{"compound": "h-boron nitride", "system": "O-Si pair (ON–SiB), at the measured lattice, charge +1, spin 1/2, about Cs symmetry, nucleus: B with 3 N at 1.44 to 1.45 Å, 3.21 Å from the atom with the most spin, mean of 2 alike", "method": "PBEsol on HSE06 geometries", "isotropic component of the boron-11 hyperfine interaction [MHz]": -1.36, "dipolar hyperfine coupling T of ¹¹B (A∥ = a_iso + 2T) [MHz]": 1.11, "¹¹B nuclear quadrupole coupling eQV_zz/h [MHz]": 3.43, "∫(ρ↑ − ρ↓) dV over the atom's Voronoi cell [electrons]": 0.009}